DFT-r2SCAN run on excess fluorine atom in a-Ir45Ta55, mean over cells, without zero-point energy (remark: not checked against measurements; a site's energy may be too low, if the glass itself settled; a most stable site has a host atom moved to another place, and a lower one may have been missed; the search's rougher settings may have chosen the wrong site or path; a learned potential made the glass) finished: energy of solution per solute atom at the most favorable site with respect to gas-phase F2 = -2.86 eV
RPBE on rescaled r2SCAN geometries run on an extra B atom in amorphous Ti37Al27C36, mean over cells, without zero-point energy (remark: not checked against measurements; a most stable site has a host atom moved to another place, and a lower one may have been missed; a learned potential made the glass) finished: E_sol per atom at the most stable site, α-rhombohedral B reference = -0.82 eV
DFT-r2SCAN run on excess nitrogen atom in a-Ru50Ta50, in one cell, at the most stable site, with nearby atoms Ta 2.06, Ta 2.07, Ta 2.10, Ta 2.16, Ta 2.19 Å away, without zero-point energy (remark: not checked against measurements; a most stable site has a host atom moved to another place, and a lower one may have been missed; a learned potential made the glass) finished: energy of solution per solute atom at the most favorable site with respect to gas-phase N2 = -2.11 eV
DFT-r2SCAN run on excess bromine atom in a-TiSi, mean over cells, without zero-point energy (remark: not checked against measurements; a site's energy may be too low, if the glass itself settled; a most stable site has a host atom moved to another place, and a lower one may have been missed; a learned potential made the glass) finished: energy of solution per solute atom at the most favorable site with respect to gas-phase Br2 = 0.38 eV